Computed values

A neutral Sn self-interstitial in GeS$_3$Se$_3$Sn$_2$ (P3m1) (36-atom cell) was studied in r2SCAN+D3(BJ), where its calculated E$_{gap}$ (HOMO-LUMO) equals 0.000 eV.